Computed values

r2SCAN ΔSCF on r2SCAN+rVV10 geometries run on α-cristobalite SiO2(101) with 4.9 single silanols per nm², surface O atom (bonded to Si, and to Al of the adsorbate; 0.3 Å below the adsorbate-free surface's top heavy atom) beside the adsorbed product of the step O-AlMe2* + NH3 → O-AlMe(NH2)* + CH4 (earlier: AlMe3 monomer binds at O-H and loses Me as CH4), coverage 0.61 per nm² (remark: its lab check passed, but had no case like this; the product may have lower forms) finished: oxygen 1s ionisation energy referred to the adsorbate-free surface's vacuum level after calibration against a single measured line = 536.72 eV, O 1s CLS relative to the substrate component = -1.26 eV, initial-state component of the O 1s binding energy shift with respect to the substrate line = -1.18 eV, final-state term of ΔEB(O 1s) relative to the substrate peak = -0.08 eV
HSE06 on r2SCAN+rVV10 geometries run on antipolar Pbca ZrO2 co-doped with 6.25% Y and 6.25% Ga on the cation sublattice and charge-compensated by 3.12% vacancies on the O sublattice, stress-free, one quasi-random Zr28Y2Ga2O62 cell (remark: not checked against measurements) finished: total energy relative to the ferroelectric orthorhombic phase (Pca21) = 10.3 meV per formula unit
DLPNO-CCSD(T)/CBS//B3LYP-D4 plus ωB97M-V/SMD solvation run on aqueous reaction Si(NH2)2(OH)-NH2 + HF + H3O⁺ (Si–N cleavage, silicon nitride cluster model), 3 further explicit waters, etchant at 1 mol/L, its parts already together, an alternative to the lowest path found, associative path (remark: this method missed its lab check; ωB97M-V's Si-N barriers are far below those from measured etch rates) finished: Gibbs energy of activation at 25 °C taken as the largest increase from the reactants or any preceding minimum = 64.0 kJ mol⁻¹
r2SCAN+rVV10 run on polar orthorhombic (Pca21) Hf0.5Zr0.5O2 with Cr on 12.5% of the cation sites and compensating vacancies on 3.12% of the O sites, stress-free, one quasi-random Hf14Zr14Cr4O62 cell, single domain, axis 1 the long one and 3 along the polarization as counted from fluorite (remark: not checked against measurements) finished: piezoelectric strain coefficient d33 = -5.1 pm/V, piezoelectric strain coefficient d31 = -2.5 pm/V, piezoelectric strain coefficient d32 = -1.3 pm/V, piezoelectric strain coefficient d15 = -2.5 pm/V, piezoelectric strain coefficient d24 = 5.7 pm/V, effective piezoelectric coefficient d33,f of a clamped film along c = -6.23 pm/V
ωB97X-D3(BJ) run on gaseous TiH4, name: titanium tetrahydride finished: central atom–ligand distance d(Ti–H) = 1.690 Å, H–Ti–H interatomic angle = 109 degrees
DFT-r2SCAN run on amorphous In-Ga-O with In:Ga = 1:1, O atom (bonded to 1 In and 2 Ga; 2.25 Å from the defect) at interstitial H (charge -1; as H on metal; nearest metals Ga at 1.7 Å, Ga at 2.2 Å, In at 2.3 Å, In at 2.9 Å and Ga at 3.1 Å) (remark: not checked against measurements; a learned potential made the glass; usually not the lowest form at this charge; includes a lasting rearrangement of the glass; without the cell's charged background, about 0.2 eV higher per unit of positive charge; with the core hole its sign may differ) finished: O 1s XPS binding energy shift (initial-state approximation) referenced to the mean of all O sites in the defect-free film = -0.23 eV, change in the atom's initial-state O 1s binding energy on introducing the defect = -0.16 eV
r2SCAN ΔSCF on r2SCAN+rVV10 geometries run on clean (110) surface of tungsten, N atom (bonded to H, N and C, and to W of the surface) of intact adsorbed 1,2,4-triazole, coverage 0.88 per nm² (remark: not checked against measurements) finished: core-level N 1s binding-energy shift (relative to N bonded to H, C and N in gaseous triazole, after adding the adsorbate-free surface's work function) = -2.21 eV, initial-state part of the N 1s shift (relative to N bonded to H, C and N in gaseous triazole, after adding the adsorbate-free surface's work function) = 0.97 eV, final-state (screening) part of the N 1s shift (relative to N bonded to H, C and N in gaseous triazole, after adding the adsorbate-free surface's work function) = -3.18 eV
rev-vdW-DF2 run on gaseous Al2(NEt2)2(tBu)2H2, from the crystal with space group P21/c, 2 formula units per primitive cell, hypothetical packing copied from the Ga analogue finished: dipole moment magnitude = 0.00 D, mean Al-C bond length = 2.009 Å, mean Al-N bond length = 1.986 Å
r2SCAN ΔSCF on r2SCAN+rVV10 geometries run on am-HfO2 with a surface OH concentration of 6.7 per nm², Al atom (bonded to 3 Cl, and to O of the surface) of intact adsorbed AlCl3, coverage 0.84 per nm² (remark: its lab check passed, but had no case like this; one small patch, and a learned potential made the glass; its calibration, in a metal, may not carry over; a bond of the surface opens) finished: aluminum 2p3/2 ionisation energy referred to the adsorbate-free surface's vacuum level after calibration against a single measured line = 79.52 eV
DFT-r2SCAN run on amorphous Ga2O3, O atom (bonded to 3 Ga; 3.69 Å from the defect) at interstitial H (charge -1; as H on metal; nearest metals Ga at 1.7 Å, Ga at 1.8 Å, Ga at 2.6 Å, Ga at 3.2 Å and Ga at 3.4 Å) (remark: such values missed their lab check; a learned potential made the glass; usually not the lowest form at this charge) finished: nuclear quadrupole coupling constant C_Q of ¹⁷O = 5.03 MHz, quadrupole asymmetry parameter η = 0.22
HSE06 on r2SCAN geometries run on melt-quenched amorphous InGaZnO4 (quench rate 3 K/ps), In atom (bonded to 5 O at 2.02 to 2.18 Å), defect-free, quenched sample 8 (remark: such values missed their lab check, which had only other elements; a learned potential made the glass) finished: C_Q (e²qQ/h) of ¹¹⁵In = 370 MHz
r2SCAN+rVV10 run on amorphous Al2O3 with 7.2 OH per nm², reaction O-H* + GaCl3 → O-GaCl2* + HCl at a full inhibitor layer of (dimethylamino)trimethylsilane (bound by SiMe3(NMe2) + H* → SiC3H9* + C2H7N; 2.7 per nm²), less one molecule per cell,, 1.11 nm² cell (remark: not checked against measurements; from a constrained structure, not a true saddle; one patch of a glass that a learned potential made; the slab has a lower form; the true top may be higher) finished: apparent barrier (transition state vs. separated reactants) = -1.00 eV, transition-state energy relative to the adsorbed state = 1.19 eV, increase in TS energy caused by the inhibitor, relative to the uninhibited surface, each at its best site = -0.03 eV
r2SCAN+rVV10 run on a shorted capacitor of polar (Pca21) ZrO2 (001) between Ru(0001) electrodes, 8 cation planes thick, hcp Ru strained to fit the film, abrupt single-domain model, polarization counted from cubic fluorite (remark: not checked against measurements; the electrode is strained by up to 5.5%) finished: out-of-plane electric field E_film (negative if opposed to the polarization P) = 1.1 MV/cm
HSE06 on r2SCAN+rVV10 geometries run on zincblende AlN with 12.5% B cation substitution, stress-free, one quasi-random Al42B6N48 cell (remark: this method missed its lab check) finished: calculated bandgap energy (counting any defect levels) = 4.4 eV
LAK on r2SCAN geometries run on amorphous In-Ga-Zn oxide (In:Ga:Zn = 1:4:1), O atom (bonded to 1 In and 2 Ga at 1.96 to 2.22 Å), defect-free, quenched sample 1 (remark: such values missed their lab check; a learned potential made the glass) finished: nuclear quadrupole coupling constant C_Q of ¹⁷O = 4.03 MHz
ωB97M-V//ωB97X-D3(BJ) run on gas-phase dissociation Mo(NtBu)Me⁻ → MoMe⁻ + NtBu (remark: not checked against measurements) finished: dissociation energy D_0 = 4.47 eV
DFT-HSE06 run on monoclinic (P21/c) HfO2 with Be on 6.25% of the cation sites and compensating vacancies on 3.12% of the O sites, stress-free, one quasi-random Hf30Be2O62 cell (remark: not checked against measurements) finished: average high-frequency dielectric constant ε∞ = 4.11
r2SCAN+rVV10 run on initially bare Ni(111), after adsorbing 4.8 Cl per nm², 0.62 nm² cell (remark: its electronic state is in doubt) finished: initial mean Bader charge of surface Ni later bonded to 1 added Cl = -0.04 e, avg. Bader partial charge, surface Ni carrying 1 added Cl, after modification = 0.14 e, avg. Ni-Ni back bond length, surface before modification, intact bonds, surface Ni with 1 added Cl = 2.446 Å, final mean length of surviving Ni–Ni back bonds at surface Ni coordinated by 1 added Cl = 2.453 Å
RPBE//rev-vdW-DF2 run on the reaction 7 AlH3(N(CH3)3)(g) + Ta(CH3)3Cl2(g) → Al3Ta(s) + 3 AlH2(CH3)(g) + AlHCl2(g) + 7 N(CH3)3(g) + 7 H2(g) (remark: this method missed its lab check, putting depositions too far uphill) finished: ΔE_elec of reaction = -0.72 eV, Gibbs free energy change at 200 °C for gaseous reactants and products each at 1 bar = -7.56 eV, Gibbs free energy change at 300 °C for gaseous reactants and products each at 1 bar = -8.86 eV, Gibbs free energy change at 400 °C for gaseous reactants and products each at 1 bar = -10.16 eV
DFT-PBEsol run on Al on N's site in a stack of orthorhombic Hf0.5Zr0.5O2 between TiN(111) electrodes with 5.6 more O per nm², in the electrode's outer plane at interface 1, at a site bonded to 6 Ti, 6.3×10¹³ per cm² (remark: one site in one model; the defect moves or rebonds away from this site; not checked against measurements) finished: formation energy at the electrode's Fermi level (against fcc Al and N2 molecules) = 6.58 eV
DFT-r2SCAN run on wurtzite-type AlN with indium substituted on 33.3% of the cation sites, (0001) film at +2% biaxial strain, one quasi-random Al32In16N48 cell, single domain (remark: not checked against measurements) finished: piezoelectric constant e33 = 1.61 C/m², piezoelectric constant e31 = -0.45 C/m², piezoelectric constant e15 = -0.25 C/m², piezoelectric stress constant e31,f of a clamped thin film = -1.00 C/m²
scalar-relativistic r2SCAN run on helium–bismuth neutral-atom pair in isolation, lowest electronic state found, positive if the Bi end is positive finished: dipole at 0.8 Å internuclear separation = -1.95 D, dipole at 0.9 Å internuclear separation = -1.97 D, dipole at 1 Å internuclear separation = -1.80 D, dipole at 1.1 Å internuclear separation = -1.60 D, dipole at 1.2 Å internuclear separation = -1.40 D, dipole at 1.3 Å internuclear separation = -1.23 D
r2SCAN+rVV10//rev-vdW-DF2 run on HfZn22 [#227] (remark: not checked against measurements) finished: harmonic formation enthalpy at 298 K = -0.059 eV/atom
DFT-HSE06 run on monoclinic ZrO2 [P21/c], vacancy of Zr, net spin 0 μB at charge 0 and 1 μB at charge -1 (remark: a lower electronic state was found; one vibration describes it poorly; from an extrapolated curve; such barriers missed their lab check, and real ones can be far lower) finished: ΔEb for electron capture, q = 0 (classical, from potential energy curves along the configuration coordinate) = 0.08 eV, Marcus barrier height for electron trapping at the defect with charge 0 = 0.00 eV
r2SCAN ΔSCF on r2SCAN+rVV10 geometries run on Si(100)-(2×1), with one OH and one H on each dimer, and every OH on the same side of the row, C atom (in C11H24N3Zr; bonded to 3 H and N; C-N 1.45 Å; one of 2 alike) of reacted ZrCp(NMe2)3 (turned into C11H24N3Zr (with H from the slab, on O)), coverage 0.85 per nm² (remark: not checked against measurements; other products may be lower) finished: XPS chemical shift of C 1s relative to carbon bonded to 3 H and N in gaseous cyclopentadienyl tris(dimethylamino)zirconium = -1.63 eV, initial-state part of the C 1s shift (relative to C bonded to 3 H and N in gaseous ZrCp(NMe2)3) = 0.00 eV, final-state (screening) part of the C 1s shift (relative to C bonded to 3 H and N in gaseous ZrCp(NMe2)3) = -1.63 eV
DFT-PBEsol run on Ir [#225], under a constant hydrostatic pressure of 4 GPa, in tension along [100], other stresses relaxed, stress and strain counted from the hydrostatic state (remark: not checked against measurements; in r2SCAN an instability sets in before the peak) finished: ideal tensile strength σ_ideal at the first Cauchy stress maximum = 56.0 GPa, engineering strain corresponding to the ideal tensile strength = 27.5 %
DFT-PBEsol run on 6-atom rhodium nucleus on clean TiN(111) (Ti-terminated), lowest flat-lying form (remark: the slab's magnetism may be an artefact) finished: shortest Rh-Rh bond length in the cluster = 2.77 Å, shortest distance to a surface Ti atom = 2.41 Å, total Bader charge of the cluster = -4.84 e, total Hirshfeld spin moment of the cluster = 0.0 μ_B, metal–support adhesion energy of the whole cluster, with the free cluster held in its adsorbed shape (positive if bound) = 27.55 eV
ωB97M-V//ωB97X-D3(BJ) run on gas-phase dissociative electron attachment e⁻ + Nb(NtBu)Cl → NbCl⁻ + NtBu (remark: not checked against measurements; a ground state's spin is unsure) finished: thermodynamic energy threshold E_thr at 0 K = 4.29 eV
LAK on r2SCAN geometries run on crystalline InGaZnO4 (R3m) at a substitutional Ta doping level of 3.1×10²¹/cm³ (Ga-site fraction 25%), crystal with Ga and Zn in separate layers, periodic array of neutral dopants, at the undoped r2SCAN lattice, no spin-orbit coupling (remark: not checked against measurements; dopant states pin the Fermi level, so the carrier count is an estimate) finished: mean energy of the lowest minority-spin Ta d level in the conduction band (above the valence band edge) = 4.91 eV, bottom of the lowest minority-spin Ta d level in the conduction band (above the valence band edge) = 4.79 eV, top of the lowest minority-spin Ta d level in the conduction band (above the valence band edge) = 5.13 eV, filling of the lowest minority-spin Ta d level in the conduction band = 0.0 %, share on Ta of the lowest minority-spin Ta d level in the conduction band = 55 %
LAK on r2SCAN geometries run on amorphous In-Zn-O with In:Zn = 5:1, In atom (bonded to 5 O at 2.07 to 2.26 Å), defect-free, quenched sample 1 (remark: such values missed their lab check, which had only other elements; a learned potential made the glass) finished: C_Q (e²qQ/h) of ¹¹⁵In = -153 MHz
r2SCAN+rVV10 run on Si0.5Ge0.5(100)-(2×1) surface, each dimer atom capped by one F, etch step (*Ge)2SiF2 + F(g) → (*Ge)SiF3 + *Ge• (F• breaking the Si-Ge back bond, from the Si side; once the site has reacted with 1 F2), at a site where one Si atom starts bonded to F at 1.58, F at 1.59, Ge at 2.37, Ge at 2.37 Å, 1.22 nm² cell (remark: a structure isn't fully relaxed; its electronic state is in doubt; one random arrangement of the alloy) finished: length of the newly formed Si-F bond in the product = 1.58 Å
r2SCAN+rVV10 run on one CH4 molecule on free-standing monolayer h-BN with a four-atom hole (one N and its three neighbours) whose 6 rim atoms are replaced by O (remark: r2SCAN+rVV10 missed its lab check on the few such cases measured) finished: ΔETS for permeation (vs. free gas) = 1.88 eV, E_ads (physisorption, negative = bound) = -0.163 eV, activation energy for permeation from the physisorbed state = 2.04 eV